- Zn2CdS2Se [R3m]: r²SCAN-L formation energy from the elements -0.80 eV atom⁻¹
- MnPd3Ni12 [P4/mmm]: PBEsol near-Fermi-level density of states (DOS, window half-width ≈ 0.4 eV) 1.432 states/eV per atom, spin polarisation of the electronic states near the Fermi level -44.27 %, largest on-site spin moment 3.128 μB
- Ga6AuLa [P4/mmm], under biaxial strain of +1.5% in the (001) plane: r2SCAN lattice strain perpendicular to the (001) planes -1.179 %
- Pd2SbTe3 [P-3m1]: LDA (remark: doubtful: it includes the strain energy of another functional's geometry) formation energy from the elements -0.34 eV atom⁻¹